Formula	Functional	Remark	Longest C-O bond length within the adsorbate [Å]	Ru-O bond length within the adsorbate [Å]
Ru(CO)4/RuAl(110) with mixed Al/Ru termination	rev-vdW-DF2	a bond is so stretched that an adsorbate may be little more than its pieces; a ligand is bound by another atom than usual	1.24	2.21